compound	symmetry	system	functional	remark	result
zinc-blende Ge$_{0.5}$Si$_{0.5}$	-	calcium replacing germanium	DD-RSH-CAM	-	nearest-neighbor Ca-Si distance (charge state +1) 2.75 angstrom; off-centre displacement of the Ca atom at charge +1 1.18 angstrom
cubic BN	-	chromium replacing boron, charge 0, spin 3/2, about C2v symmetry, nucleus: B with 4 N at 1.53 to 1.58 Å, 2.6 Å from the atom with the most spin, mean of 2 alike	r2SCAN on HSE06 geometries	-	C$_{Q}$(¹¹B) 0.27 MHz; N↑ − N↓ in the atom's Voronoi cell 0.014 electrons
tetragonal ordered In$_{0.5}$Al$_{0.5}$P	P$\bar{4}$m2, tetragonal	iron replacing aluminum	r2SCAN with HSE06 band edges	less sure for a partly filled d or f shell; a charge may not be stable; this method missed its lab check	(−2/−1) CTL above the VBM 2.17 eV; (−2/−1) CTL below the CBM 0.10 eV
cubic Rh	Fm$\bar{3}$m, cubic	cleavage along a (111) plane doped with Sc at Rh sites, 4.0 Sc atoms/nm² (1 per 4 primitive surface cells), charge-neutral supercell, cleaved between atomic layers 2.19 Å apart	RPBE on rescaled r2SCAN geometries	not checked against measurements; may be of another magnetic state	energy per unit cross-sectional area to cleave into two relaxed surfaces 3.55 J m⁻²